DFT results

Task: estimate the r²SCAN result for zinc at the gallium position in GaSiTe<sub>4</sub> [#82] (1 in 8).
Answer: substitutional energy 0.5 eV

Q: What does HSE06 give for molybdenum at the yttrium position in M-TaYO<sub>4</sub> (1 in 8)?
A: The substitutional energy is 7.1 eV.

Task: estimate the BLYP result for chlorine at the iodine position (site 2 of 2) in a sheet of Bi<sub>2</sub>SSeI<sub>2</sub> (1 in 12) (remark: doubtful: it includes the strain energy of another functional's geometry).
Answer: substitutional energy -0.6 eV

Task: estimate the r²SCAN+rVV10+SOC result for lead at the silicon position in Ta<sub>2</sub>Si [#140] (1 in 8).
Answer: substitutional energy 4.6 eV

Q: What does PBEsol give for boron at the zinc position in ZnMg<sub>5</sub>O<sub>6</sub> [#155] (1 in 4)?
A: The substitutional energy is 1.3 eV.

Task: estimate the r²SCAN+D3(BJ)-ATM result for zinc at the gold position in L21 InAu<sub>2</sub>Zr (1 in 16) (remark: doubtful).
Answer: substitutional energy 1.0 eV

Q: What does BEEF-vdW give for tellurium at the phosphorus position in Ni<sub>4</sub>TiP<sub>2</sub> [#136] (1 in 8)?
A: The substitutional energy is 2.4 eV.

Task: estimate the r²SCAN result for Si substituting for C in K2NaAg3C6N6 [P-31m] (1 in 12).
Answer: substitutional energy 1.7 eV

Q: What does MACE-MPA-0+D3(BJ) (machine-learned potential) give for arsenic at the selenium position in stannite CdCu<sub>2</sub>GeSe<sub>4</sub> [#121] (1 in 16)?
A: The substitutional energy is 1.0 eV.

Q: What does r²SCAN+rVV10 give for ruthenium at the germanium position in half-Heusler PtTiGe [#216] (1 in 8) (remark: doubtful: it includes the strain energy of another functional's geometry)?
A: The substitutional energy is 4.0 eV.

Task: estimate the r²SCAN result for lutetium at the zirconium position in ZrPbK<sub>2</sub>Te<sub>4</sub> [#10] (1 in 4) (remark: doubtful).
Answer: substitutional energy -0.8 eV

Q: What does MACE-MPA-0 (machine-learned potential) give for germanium at the phosphorus position in Zn<sub>2</sub>CaP<sub>2</sub> [#164] (1 in 12)?
A: The substitutional energy is 1.5 eV.